DFT results

| Compound | Space group | Case | Theory | r2SCAN superconducting transition temperature at a doping of 0.1 holes per atom [K] | r2SCAN superconducting transition temperature from anisotropic theory with 0.1 holes per atom [K] | EPC constant λ at a p-type doping level of 0.1 holes/atom (r2SCAN) | r2SCAN logarithmically averaged phonon energy ħω_log at a doping of 0.1 holes per atom [meV] |
|---|---|---|---|---|---|---|---|
| InAl3P4 | P-43m | carriers: holes, per-atom: 0.1 | r2SCAN | 0.6 | 0.5 | 0.39 | 19.5 |
| AgMgGaTe3 | C2221 | carriers: holes, per-atom: 0.1 | r2SCAN | 0.3 | 0.3 | 0.41 | 6.2 |